rhombohedral Ta₂W₂O₁₁ (space group No. 166) by LDA => average electron effective mass 0.67 mₑ
monoclinic ScGaY₂N₄ (space group No. 6) by PBEsol => average electron effective mass 0.40 mₑ
monoclinic lithium sulphate by r2SCAN+rVV10 => average electron effective mass 0.64 mₑ
monoclinic Pb₄SSeTe₂ (space group No. 12) by PBEsol (remark: doubtful) => average electron effective mass 0.12 mₑ